DFT results

* Zn3SiTe in #47: MACE-MPA-0 (machine-learned potential) (remark: doubtful: it relaxed to a cell whose proportions differ from the given one's by over 8%) lowest optical phonon frequency at Γ (imaginary shown as negative) -112.2 cm^-1
* MoNb2CN2 in #156: PET-OMAD-S (machine-learned potential) lowest optical phonon frequency at Γ (imaginary shown as negative) 84.36 cm^-1
* V2RuNiSi2 in R3m: DFT-PBEsol volume per atom 14 Å^3/atom
* CoHfO3 in #148: DFT-PBE lowest optical phonon frequency at Γ (imaginary shown as negative) 109.6 cm^-1
* 2H-CuInO2, -2.4% (0001) biaxial strain: MACE-MPA-0 (machine-learned potential) strain energy 8.784 meV/atom, mean in-plane stress (negative in compression) -4.254 GPa
* SrPbSn2O6 in #121: vdW-DF2 (remark: doubtful: it includes the strain energy of another functional's geometry) heat of formation -1.8 eV per atom
* HfWCN in #156: DFT-PBE DOS within ~0.2 eV of E_F 0.388 states/eV per atom, ⟨v_F⟩ 3.509 10⁵ m/s
* MnZnAl4Te8 in #5, +1% (001) biaxial strain: DFT-PBEsol lattice parameter along the a axis 13.60 Å, lattice parameter b 5.949 Å, c-axis lattice parameter 11.67 Å, crystal density 4.884 g/cm3, average nearest-neighbour interatomic distance 2.645 Å, shortest bond length from Mn to its first coordination sphere 2.678 Å